Formula, Symmetry, Method, High-frequency dielectric constant calculated with r2SCAN
Cu2SSe2Si, "Cmc2_1, orthorhombic", "r2SCAN, on the structure from B3LYP", 8.76
Ba2CuScO4, P4/mmm, "r2SCAN, on the structure from r2SCAN", 4.45
In3O5Rb, "Pnma, orthorhombic", "r2SCAN, on the structure from r2SCANh", 3.76
Ba3SiO5, I4/mcm, "r2SCAN, on the structure from r2SCAN0", 3.56